Computed values

B substituting for Si near the interface between HfO2 and Si(001), 3.1 Å deep in Si, interface 1, top HfO2/Si(001) interface
functional: HISS
remark: one site in one model; the same calculation in HSE06 missed its lab check
transition level above valence band of Si (0/-1): 0.16 eV

nitrogen vacancy near the interface of silicon (111) with Si3N4, 1.2 Å from interface 1 in a-Si3N4, coordinated by 3 Si
functional: DFT-r2SCAN
remark: one site in one model; one charge is only metastable; the same calculation in HSE06 missed its lab check
transition level above valence band of Si (0/-1): -0.08 eV

P on Si's site with added H near the interface of HfO2/SiO2 on Si(001), 7.2 Å deep in Si, interface 1, top SiO2/Si(001) interface
functional: DFT-HSE06
remark: one site in one model; a metastable level; the passivant doesn't stay bonded at the defect; this method missed its lab check
transition level above valence band of Si (+2/+1): 0.42 eV
transition level above valence band of Si (+1/0): 0.18 eV

near-interface Si vacancy in Al2O3/Si(001), on the Si side, 8.6 Å from interface 1 (Al2O3 on the top (001) face of Si), site with 4 Si nearest neighbors
functional: DFT-r2SCAN
remark: one site in one model; one charge is only metastable; the defect moves or rebonds away from this site; the same calculation in HSE06 missed its lab check
transition level above valence band of Si (-1/-2): 0.83 eV

V_Si defect near SiO2-covered Si(001) (model 3), 7.6 Å into Si from interface 1, 4-fold Si-coordinated site
functional: TASK
remark: one site in one model; the same calculation in HSE06 missed its lab check
transition level above valence band of Si (0/-1): 0.47 eV
transition level above valence band of Si (-1/-2): 0.71 eV

P occupying a lattice site of Si with additional H near the interface between a film of Si4O5N2 and its Si(001) substrate, distance from interface 1 into the Si: 1.0 Å
functional: DFT-HSE06
remark: one site in one model; a metastable level; this method missed its lab check
transition level above valence band of Si (+2/+1): 0.35 eV

oxygen vacancy near the interface of silicon (001) with Si2N2O, 0.3 Å from interface 1 in a-Si2N2O, coordinated by 2 Si
functional: DFT-r2SCAN
remark: one site in one model; a metastable level in HSE06; the carrier is trapped on other atoms nearby; not converged with the cell's size; the same calculation in HSE06 missed its lab check
transition level above valence band of Si (+2/+1): 0.07 eV

interstitial H near the interfaces of the Si(001)/SiO2/ZrO2 stack, depth 1.6 Å into a-ZrO2 from the second SiO2–ZrO2 interface (interface 3), q = +1: 1 O neighbours, q = -1: 2 Zr neighbours
functional: DFT-r2SCAN
remark: one site in one model; the glass itself may hold the carrier; its depth differs with its charge; the same calculation in HSE06 missed its lab check
transition level above valence band of Si (+1/-1): 0.34 eV